First-principles data

a-Si46N40H14 (2.864 g/cc) was studied in r2SCAN+rVV10 (remark: a learned potential made the glass), where its Cahill–Pohl κ_min at room temperature equals 1.6 W m-1 K-1, its Cahill-Pohl minimum thermal conductivity at high temperature equals 2.3 W m-1 K-1, its longitudinal wave velocity equals 9.52 km/s and its shear wave velocity equals 5.41 km/s.

Within r2SCAN+rVV10, amorphous 29.9La2O3–48.1HfO2–22.1ZrO2 (mol%) (remark: a learned potential made the glass) is found to have a Cahill–Pohl κ_min at room temperature of 0.83 W m-1 K-1, a Cahill-Pohl minimum thermal conductivity at high temperature of 0.92 W m-1 K-1, a longitudinal wave velocity of 4.81 km/s and a shear wave velocity of 2.46 km/s.